At the r²SCAN+rVV10 shifted to the HSE06 gap level, LaKP2Se6 (P21/c) shows a b-axis refractive index at 589 nm of 2.65, a RI at 589 nm (vibration direction 10° from a) of 2.66 and a refractive index at 589 nm approximately along c* of 2.82.

At the r²SCAN+rVV10 shifted to the HSE06 gap level, C10H18AgN3O6 (P-1) shows a refractive index n at 52° from [010] (λ = 589 nm) of 1.76, a RI at 589 nm (vibration direction 41° from a) of 1.89 and a refractive index (589 nm, 30° from c) of 3.05.